Simulation summary

Ir₃Ni₇ (space group C2/m) by r2SCAN -> formation energy 0.04 eV atom⁻¹
F₁₂MgV₂ (space group P2₁) by r²SCAN+U+rVV10 -> formation energy -3.01 eV atom⁻¹
2H-CuAlO2 (space group P63/mmc) by HSE06 -> formation energy -2.19 eV atom⁻¹
Cu₈GdMg₃PSe₁₂Si₄Te₃ (space group Pm) by HSEsol -> formation energy -0.63 eV atom⁻¹